Computed values

hcp Zn by r²SCAN -> mean Bader basin volume V_Bader of Zn 14.3 Å3
triclinic K2Mo(BO3)2 in P-1, No. 2 by HSE -> theoretical VBM–CBM gap 1.73 eV
Sc3Mg3PdPt2 in P-62m by r²SCAN -> product of resistivity and electron mean free path along the least favourable axis 26.5 ×10⁻¹⁶ Ω m²
tetragonal La2SbO2 in I4/mmm, No. 139 by r²SCAN -> interband contribution to ε_2 at 3 eV 1.3, interband contribution to ε_2 at 5 eV 5.0